Calculated properties

- BaTiOF4 in No. 9: r²SCANh, of the electrons alone, at long wavelengths birefringence 0.175, refractive index 1.648
- TlYTe4(001) surface in No. 125: r²SCAN+rVV10 ionization energy 3.46 eV
- RbNbS2 in No. 194: r²SCAN+rVV10 electron mass in the lightest direction 0.52 mₑ, electron mass in the heaviest direction 1.54 mₑ, electrons' distance to the next band at their edge 0.02 eV, electrons' least distance to the next band, among the states near their edge 0.00 eV, distance from the electrons' edge to the other spin's 0.00 eV, hole mass in the lightest direction 0.36 mₑ
- LuRuSi3 in No. 65: r2SCAN shear modulus 69 GPa, Young's modulus 168 GPa
- cubic HfO2 in No. 225: HSE06 calculated band gap 5.41 eV; vs experiment: HfO2 (phase not stated): band gap = 5.8 eV (approximate)
- ScAl7As in No. 129: r2SCAN density 3.38 g/cm³, energy above competing phases 105 meV/atom, cohesive energy 3.81 eV/atom, states at Fermi level 0.34 per eV per atom
- ZrSnO3 in No. 160: r2SCAN net magnetic moment 0.00 μB/atom
- SrVB2O6 in No. 148, temperature: 300, grain: 50: Boltzmann equation in PET-OMat, on a structure that the potential relaxed and DFT didn't mean lattice thermal conductivity at 300 K by the Boltzmann equation in a learned potential 4.53 W/(m K), lattice thermal conductivity in its best direction at 300 K by the Boltzmann equation in a learned potential 4.88 W/(m K), lattice thermal conductivity in its worst direction at 300 K by the Boltzmann equation in a learned potential 3.83 W/(m K), ratio of the best direction's lattice thermal conductivity to the worst's at 300 K by the Boltzmann equation in a learned potential 1.28, mean lattice thermal conductivity with one isotope of each element at 300 K by the Boltzmann equation in a learned potential 4.57 W/(m K), mean width of the phonons, as a share of their frequency, at 300 K by the Boltzmann equation in a learned potential 2.39 %
- PdCr2F8 in P-1: r²SCAN+U net magnetic moment 0.00 μB/atom
- Sm2GeO5 in No. 14: r2SCAN formation energy -3.12 eV/atom
- NaFeS2 in No. 15: r2SCAN largest atomic moment 3.30 μB, magnetisation 0.00 T
- NaVCl6 in No. 15: a fit to the RPA's screening (on r²SCAN's bands) inverse range of the screening 1.19 Å⁻¹
- KNaMo2O4 in No. 166: r²SCAN+U lowest optical vibration at Γ in either order 69 cm⁻¹, spin-phonon shift at Γ 19 cm⁻¹
- BaIr3Al4 in No. 123: SCAN calculated band gap 0.00 eV
- AgPt3O6 in No. 65: r2SCAN volume 11.7 Å³/atom
- Na2Li2NbO4 in P2/c: r²SCAN+rVV10, harmonic lowest optical phonon at Γ (negative if imaginary) by r2SCAN 48 cm⁻¹, highest phonon at Γ without the LO shift by r2SCAN 790 cm⁻¹, lowest phonon among the waves that double the cell (negative if imaginary) by r2SCAN 8 cm⁻¹, most imaginary phonon (negative, or 0 if there is none) by r2SCAN 0 cm⁻¹, top of the phonon spectrum by r2SCAN 790 cm⁻¹, mean phonon frequency by r2SCAN 327 cm⁻¹
- La3Ag in No. 167: r²SCAN+rVV10 volume 32.3 Å³/atom
- BeBO3 in No. 14: r2SCAN bulk modulus 78 GPa
- Mo4Ga3Al17 in No. 150: r2SCAN shear modulus 103 GPa, Young's modulus 245 GPa
- Mg2CuAgSb2 in No. 120: r²SCAN+rVV10 shear modulus 31 GPa, Young's modulus 80 GPa
- NaLiYScSeS3 in No. 160: r2SCAN density 3.36 g/cm³, energy above competing phases 26 meV/atom, cohesive energy 4.80 eV/atom
- LaBi3Sn3Se3S9 in R3c: HSE06 calculated band gap 2.25 eV
- Pb3Te2Se in No. 164, temperature: 300: Boltzmann equation in r²SCAN+rVV10 mean lattice thermal conductivity at 300 K by the Boltzmann equation in r2SCAN 1.19 W/(m K), lattice thermal conductivity in its worst direction at 300 K by the Boltzmann equation in r2SCAN 1.15 W/(m K), ratio of the best direction's lattice thermal conductivity to the worst's at 300 K by the Boltzmann equation in r2SCAN 1.11, mean width of the phonons, as a share of their frequency, at 300 K by the Boltzmann equation in r2SCAN 7.30 %, share of the lattice thermal conductivity that is tunnelling between modes at 300 K by the Boltzmann equation in r2SCAN 22.19 %
- YCo4Sn3Sb9 in R3: r²SCAN+rVV10 net magnetic moment 0.00 μB/atom